stishovite (SiO₂), (110)-oriented surface, 11.9 Å film / HSE06@PBE / ionization potential: 9.3 eV; vs lab value: SiO2 (amorphous): ionisation energy = 9.4 eV
Lu2LaIn5Ga4 [Pmm2], neutral La-on-In antisite (site 5 of 5), 24-atom cell / PBEsol / average outward displacement of the defect's nearest neighbors: 0.056 Å / largest host-atom relaxation distance: 0.307 Å